Simulation summary

When scandium pyrogermanate (Sc2Ge2O7) (C2/c) is calculated with r2SCAN, the magnetization M is 0.00 μB/atom. We ran r²SCAN+rVV10 on NaSb7Te2 (R-3m) and found that its magnetization M is 0.00 μB/atom. When PdBaS2 (Cmcm) is calculated with r²SCAN+rVV10, the magnetization M is 0.00 μB/atom. We ran r²SCAN+rVV10 on Ti2Cu2CsTe8 (Cm) and found that its magnetization M is 0.00 μB/atom. When Ir3Mg2As (P63/mmc) is calculated with PBEsol, the magnetization M is 0.00 μB/atom. When Ca2Na2I3Br3 (R32) is calculated with r2SCAN, the magnetization M is 0.00 μB/atom. When Al12Sr8O21Te2 (P1) is calculated with r2SCAN, the magnetization M is 0.00 μB/atom. We ran r2SCAN on Lu2ScRhC4 (Immm) and found that its magnetization M is 0.00 μB/atom.